Simulation summary

| formula | case | method | result |
|---|---|---|---|
| pair of neutral Co and Ru atoms in vacuum | lowest electronic state found, spin-unrestricted | scalar-relativistic r²SCAN | ⟨S**2⟩ at r = 1.3 Å 0.89; ⟨S**2⟩ at r = 1.4 Å 0.81; ⟨S**2⟩ at r = 1.5 Å 3.78; ⟨S**2⟩ at r = 1.6 Å 3.77; ⟨S**2⟩ at r = 1.8 Å 8.80; ⟨S**2⟩ at r = 2 Å 8.81 |
| an isolated pair of neutral Kr and In atoms | lowest electronic state found, spin-unrestricted | scalar-relativistic r²SCAN | ⟨S**2⟩ at r = 0.3 Å 3.75; ⟨S**2⟩ at r = 0.35 Å 0.77; ⟨S**2⟩ at r = 0.4 Å 0.75; ⟨S**2⟩ at r = 0.45 Å 3.83; ⟨S**2⟩ at r = 0.5 Å 3.75; ⟨S**2⟩ at r = 0.6 Å 3.76 |
| pair of neutral Mg and V atoms in vacuum | lowest electronic state found, spin-unrestricted | scalar-relativistic r²SCAN | ⟨S**2⟩ at r = 0.45 Å 0.76; ⟨S**2⟩ at r = 0.5 Å 0.76; ⟨S**2⟩ at r = 0.6 Å 0.76; ⟨S**2⟩ at r = 0.7 Å 0.76; ⟨S**2⟩ at r = 0.8 Å 0.76; ⟨S**2⟩ at r = 0.9 Å 3.80 |
| an isolated pair of neutral F and Fe atoms | lowest electronic state found, spin-unrestricted | scalar-relativistic r²SCAN | ⟨S**2⟩ at r = 0.125 Å 0.79; ⟨S**2⟩ at r = 0.15 Å 3.75; ⟨S**2⟩ at r = 0.2 Å 3.75; ⟨S**2⟩ at r = 0.25 Å 0.77; ⟨S**2⟩ at r = 0.3 Å 0.78; ⟨S**2⟩ at r = 0.35 Å 0.79 |
| pair of neutral C and Zn atoms in vacuum | lowest electronic state found, spin-unrestricted | scalar-relativistic r²SCAN | ⟨S**2⟩ at r = 0.9 Å 2.01; ⟨S**2⟩ at r = 1 Å 2.01; ⟨S**2⟩ at r = 1.1 Å 2.01; ⟨S**2⟩ at r = 1.2 Å 2.02; ⟨S**2⟩ at r = 1.3 Å 2.03; ⟨S**2⟩ at r = 1.4 Å 2.08 |
| pair of neutral Be and Sr atoms in vacuum | lowest electronic state found, spin-unrestricted | scalar-relativistic r²SCAN | ⟨S**2⟩ at r = 2.4 Å 2.07; ⟨S**2⟩ at r = 2.6 Å 2.07; ⟨S**2⟩ at r = 2.8 Å 0.59; ⟨S**2⟩ at r = 3 Å 0.51 |
| pair of neutral C and O atoms in vacuum | lowest electronic state found, spin-unrestricted | scalar-relativistic r²SCAN | ⟨S**2⟩ at r = 0.25 Å 2.00; ⟨S**2⟩ at r = 0.3 Å 2.00; ⟨S**2⟩ at r = 0.35 Å 0.22; ⟨S**2⟩ at r = 0.4 Å 0.39; ⟨S**2⟩ at r = 0.45 Å 0.00; ⟨S**2⟩ at r = 0.5 Å 0.00 |
| pair of neutral Mo and Tl atoms in vacuum | lowest electronic state found, spin-unrestricted | scalar-relativistic r²SCAN | ⟨S**2⟩ at r = 2.6 Å 8.87 |
| pair of neutral Y and Re atoms in vacuum | lowest electronic state found, spin-unrestricted | scalar-relativistic r²SCAN | ⟨S**2⟩ at r = 0.35 Å 2.02; ⟨S**2⟩ at r = 0.4 Å 2.01; ⟨S**2⟩ at r = 0.45 Å 0.00; ⟨S**2⟩ at r = 0.5 Å 0.00; ⟨S**2⟩ at r = 0.6 Å 0.00; ⟨S**2⟩ at r = 0.7 Å 0.00 |
| Xe–Xe pair (neutral atoms, isolated) | lowest electronic state found, spin-unrestricted | scalar-relativistic r²SCAN | ⟨S**2⟩ at r = 1.4 Å 2.00; ⟨S**2⟩ at r = 1.5 Å 2.00; ⟨S**2⟩ at r = 1.6 Å 2.00; ⟨S**2⟩ at r = 1.8 Å 2.00; ⟨S**2⟩ at r = 2 Å 0.00; ⟨S**2⟩ at r = 2.2 Å 0.00 |
| pair of neutral S and Sn atoms in vacuum | lowest electronic state found, spin-unrestricted | scalar-relativistic r²SCAN | ⟨S**2⟩ at r = 0.6 Å 0.00; ⟨S**2⟩ at r = 0.7 Å 0.00; ⟨S**2⟩ at r = 0.8 Å 0.00; ⟨S**2⟩ at r = 0.9 Å 0.00; ⟨S**2⟩ at r = 1 Å 0.00; ⟨S**2⟩ at r = 1.1 Å 0.00 |
| an isolated pair of neutral As and Bi atoms | lowest electronic state found, spin-unrestricted | scalar-relativistic r²SCAN | ⟨S**2⟩ at r = 0.35 Å 0.00; ⟨S**2⟩ at r = 0.4 Å 2.00; ⟨S**2⟩ at r = 0.45 Å 6.01; ⟨S**2⟩ at r = 0.5 Å 2.39; ⟨S**2⟩ at r = 0.6 Å 2.01; ⟨S**2⟩ at r = 0.7 Å 0.00 |
| an isolated pair of neutral H and Br atoms | lowest electronic state found, spin-unrestricted | scalar-relativistic r²SCAN | ⟨S**2⟩ at r = 0.25 Å 0.00; ⟨S**2⟩ at r = 0.3 Å 0.00; ⟨S**2⟩ at r = 0.35 Å 0.00; ⟨S**2⟩ at r = 0.4 Å 0.00; ⟨S**2⟩ at r = 0.45 Å 0.00; ⟨S**2⟩ at r = 0.5 Å 0.00 |
| pair of neutral K and Ag atoms in vacuum | lowest electronic state found, spin-unrestricted | scalar-relativistic r²SCAN | ⟨S**2⟩ at r = 2 Å 0.00; ⟨S**2⟩ at r = 2.2 Å 0.00; ⟨S**2⟩ at r = 2.4 Å 0.00 |
| pair of neutral Se and I atoms in vacuum | lowest electronic state found, spin-unrestricted | scalar-relativistic r²SCAN | ⟨S**2⟩ at r = 1.3 Å 0.76; ⟨S**2⟩ at r = 1.4 Å 0.76; ⟨S**2⟩ at r = 1.5 Å 0.76; ⟨S**2⟩ at r = 1.6 Å 0.76; ⟨S**2⟩ at r = 1.8 Å 0.76; ⟨S**2⟩ at r = 2 Å 0.76 |
| an isolated pair of neutral Ag and Os atoms | lowest electronic state found, spin-unrestricted | scalar-relativistic r²SCAN | ⟨S**2⟩ at r = 1.5 Å 3.76; ⟨S**2⟩ at r = 1.6 Å 3.76; ⟨S**2⟩ at r = 1.8 Å 3.80; ⟨S**2⟩ at r = 2 Å 3.79; ⟨S**2⟩ at r = 2.2 Å 3.80; ⟨S**2⟩ at r = 2.4 Å 3.81 |
| Sn–Sn pair (neutral atoms, isolated) | lowest electronic state found, spin-unrestricted | scalar-relativistic r²SCAN | ⟨S**2⟩ at r = 2.4 Å 2.01 |
| an isolated pair of neutral S and La atoms | lowest electronic state found, spin-unrestricted | scalar-relativistic r²SCAN | ⟨S**2⟩ at r = 2 Å 0.75; ⟨S**2⟩ at r = 2.2 Å 0.75 |
| pair of neutral Sc and Hg atoms in vacuum | lowest electronic state found, spin-unrestricted | scalar-relativistic r²SCAN | ⟨S**2⟩ at r = 2.2 Å 3.76; ⟨S**2⟩ at r = 2.4 Å 3.76; ⟨S**2⟩ at r = 2.6 Å 3.76; ⟨S**2⟩ at r = 2.8 Å 1.33 |
| pair of neutral Sc and Fe atoms in vacuum | lowest electronic state found, spin-unrestricted | scalar-relativistic r²SCAN | ⟨S**2⟩ at r = 0.2 Å 3.77; ⟨S**2⟩ at r = 0.25 Å 0.76; ⟨S**2⟩ at r = 0.3 Å 0.77; ⟨S**2⟩ at r = 0.35 Å 0.77; ⟨S**2⟩ at r = 0.4 Å 3.75; ⟨S**2⟩ at r = 0.45 Å 3.75 |
| pair of neutral Ca and Rh atoms in vacuum | lowest electronic state found, spin-unrestricted | scalar-relativistic r²SCAN | ⟨S**2⟩ at r = 0.6 Å 0.76; ⟨S**2⟩ at r = 0.7 Å 0.75; ⟨S**2⟩ at r = 0.8 Å 0.75; ⟨S**2⟩ at r = 0.9 Å 0.75; ⟨S**2⟩ at r = 1 Å 0.75; ⟨S**2⟩ at r = 1.1 Å 0.75 |
| pair of neutral Ge and Bi atoms in vacuum | lowest electronic state found, spin-unrestricted | scalar-relativistic r²SCAN | ⟨S**2⟩ at r = 1.4 Å 0.76; ⟨S**2⟩ at r = 1.5 Å 0.76; ⟨S**2⟩ at r = 1.6 Å 0.76; ⟨S**2⟩ at r = 1.8 Å 0.76; ⟨S**2⟩ at r = 2 Å 0.76; ⟨S**2⟩ at r = 2.2 Å 0.76 |
| pair of neutral Na and Ir atoms in vacuum | lowest electronic state found, spin-unrestricted | scalar-relativistic r²SCAN | ⟨S**2⟩ at r = 0.25 Å 0.00; ⟨S**2⟩ at r = 0.3 Å 0.00; ⟨S**2⟩ at r = 0.35 Å 0.00; ⟨S**2⟩ at r = 0.4 Å 0.00; ⟨S**2⟩ at r = 0.45 Å 0.00; ⟨S**2⟩ at r = 0.5 Å 0.00 |
| pair of neutral Co and I atoms in vacuum | lowest electronic state found, spin-unrestricted | scalar-relativistic r²SCAN | ⟨S**2⟩ at r = 0.7 Å 0.00; ⟨S**2⟩ at r = 0.8 Å 0.00; ⟨S**2⟩ at r = 0.9 Å 0.00; ⟨S**2⟩ at r = 1 Å 0.00; ⟨S**2⟩ at r = 1.1 Å 0.00; ⟨S**2⟩ at r = 1.2 Å 2.00 |